Compound & Space group & System & Method & Result \\
\hline
NbRuIrCo & Pmmm, #47 & -0.8% (001) biaxial strain & r²SCAN & density of states within about 0.2 eV of the Fermi energy 0.780 states/eV per atom; ⟨v$_{F}$⟩ 4.264 10⁵ m/s; strain energy 2.618 meV atom⁻¹; mean biaxial stress (tension positive) -3.848 GPa \\
Zr$_{4}$Mo & C2/m, #12 & with the lattice vectors of Ta$_{4}$Mo & vdW-DF-C09 & density of states within about 0.2 eV of the Fermi energy 1.132 states/eV per atom \\